Simulation summary

At the rev-vdW-DF2//r2SCAN+rVV10 level, the etch step *HfCl + HCl(g) → *HfCl-Cl + H (on 1 O), where Cl is shared with Hf (HCl splitting its H-Cl bond; once the site has reacted with 1 HCl) on clean m-HfO$_{2}$($\bar{1}$11) (1.31 nm² surface cell) (remark: not checked against measurements; other bonds change too; the product isn't quite the equation's) shows a reaction energy (from the separated reactants to the product) of -0.81 eV.